Compound & Space group & Case & Theory & Result \\
\hline
ordered Ga$_{0.5}$Al$_{1.5}$O$_3$ & R3 & - & SevenNet-l3i5 (machine-learned potential) & average volume per atom 9.1 Å^3/atom \\
NiCoSi$_4$ & P4/mmm & +2% uniaxial strain along [001] & GGA-PBE & computed E$_g$ 0.00 eV \\
Fe$_4$Ca$_2$Sr$_2$Ge$_3$ & Cmcm & - & GGA-PBE & computed E$_g$ sampled on the k-grid (possibly larger than the full-zone gap, set to 0 when less than 0.1 eV) 0.00 eV \\
Bi$_2$Te & P$\bar{3}$m1 & - & PBE+D3(BJ) & average volume per atom 33.5 Å^3/atom \\